Simulation summary

r2SCAN meta-GGA predicts that Cr1 Cu4 (I4/m) (same cell size and shape as CrIr4) has a calculated electronic band gap of 0.00 eV.